Calculated properties

According to RPBE, B at the Σ5 (001) twist boundary in body-centred cubic Mo (A = 0.99 nm² per solute) (remark: the same calculation in r2SCAN missed its lab check) has a lowest segregation energy, referenced to an interstitial site in bulk Mo (negative values favour segregation) of -3.17 eV.